Crystal & Case & Method & Remark & Result \\
\hline
the aqueous cleavage of the V-O bond of VO(OH)2-OVO(OH)2 (a cluster model of V2O5) by H2O2 (keeping its O-O bond) & 3 further explicit waters, etchant at 1 mol/L, a path on which the metal first binds the new group & ωB97M-V/SMD//B3LYP-D4 & this method missed its lab check; includes the metal's uptake of water; the metal may hold too few waters; forms with a further bridge, which can be much lower, were left out & electronic energy of the third intermediate relative to the separated reactants (with the bond whole and a new group other than water on the metal) -68.5 kJ/mol; electronic energy of the fourth transition state relative to the separated reactants (H transfer) -38.2 kJ/mol; electronic energy of the fourth intermediate relative to the separated reactants (with the bond whole and a new group other than water on the metal) -51.1 kJ/mol; electronic energy of the fifth transition state relative to the separated reactants (V-O breaks) -36.8 kJ/mol; electronic energy of the product complex relative to the separated reactants -58.8 kJ/mol \\
the aqueous cleavage of the Si-O bond of Si(OH)3-OSn(OH)3 (a cluster model of a silicate of Sn) by water (helped by H3PO4) & 3 further explicit waters, etchant at 1 mol/L, associative path & ωB97M-V/SMD//B3LYP-D4 & this method missed its lab check; includes the metal's uptake of water; the metal may hold too few waters; forms with a further bridge, which can be much lower, were left out & electronic energy of the third intermediate relative to the separated reactants (adduct) -94.6 kJ/mol; electronic energy of the fourth transition state relative to the separated reactants (Si-O breaks) -82.9 kJ/mol; electronic energy of the product complex relative to the separated reactants -141.4 kJ/mol \\